indium tin molybdenum oxide In2SnMoO8 (Cmmm), neutral missing In atom (v_In), 24-atom cell, from the pure elements; r²SCAN; formation energy 9.31 eV
Mg2Pd5Al (Pbam), (100) surface, 13.5 Å film; HISS (remark: doubtful: it includes the strain energy of another functional's geometry); surface energy 1.53 J/m²
PtS3SeSn (Cm), neutral antisite Sn on the Pt sublattice (Sn_Pt), 36-atom cell; DD-RSH-CAM; calculated widest gap near the Fermi level 1.481 eV; calculated gap between filled and empty levels 1.481 eV
P2S4Zr5 (R-3m), Se on the P site (Se_P), 1 in 6; r2SCAN+D3(BJ); density of states within about 0.4 eV of the Fermi level 0.348 states/eV per atom
intermetallic K4CdBi2 (R-3m), (11-20) surface plane, 6.1 Å film; r²SCAN; surface energy 0.22 J/m²
In5NP4 (R3m), (11-20) surface plane, 4.0 Å film; HSE06; calculated band gap 2.50 eV
Pt2Se3Te (P3m1), neutral missing Pt atom (v_Pt) (site 2 of 4), 36-atom cell; r2SCAN+D3(BJ); density of states within about 0.4 eV of the Fermi level 0.306 states/eV per atom
intermetallic WRu2 (I4_1/amd); r²SCAN; volume 14.3 Å³ per atom
yttrium titanium oxide YTiO3 (R3c); LDA (remark: doubtful: it includes the strain energy of another functional's geometry); energy of mixing from Ti2O3 and Y2O3 in the R-3c structure 35.55 meV/atom
intermetallic Cs2Rb2HgBi2 (R-3m), Sb on the Bi site (Sb_Bi), 12.5% Sb; DD-PBE0; calculated widest gap near the Fermi level 1.227 eV; calculated gap between filled and empty levels 1.227 eV
layered LiNbO2, Au on the Nb site (Au_Nb), 1 in 8; HSE12s; calculated gap between filled and empty levels 0.582 eV; net spin moment of the cell 2 μB; largest spin moment on one atom 0.347 μB
As3SbSe6 (Pmc2_1); r2SCAN+rVV10 (remark: doubtful: it includes the strain energy of another functional's geometry); energy of mixing from Sb2Se3 and As2Se3 in the Pnma structure 9.521 meV/atom
intermetallic TaAuAg, (110) slab, about 8 Å thick; MS-PBEl; work function 4.36 eV
intermetallic Nb4V2Mo3 (P-3m1), (10-10) surface plane, 7.8 Å film; HISS; calculated band gap 0.00 eV
lithium cobalt tin sulfide Li2CoSnS4 (Pc), Bi on the Co site (Bi_Co), 1 in 4; HSE06; calculated widest gap near the Fermi level 1.521 eV; calculated gap between filled and empty levels 0.582 eV; net spin moment of the cell 8 μB; largest spin moment on one atom 2.590 μB; vs expt.: undoped Li2CoSnS4 (monoclinic, Pc): band gap 2.42 eV
AgSSe2SrY (Cmcm); PET-OMat-S (machine-learned potential); bulk modulus 49 GPa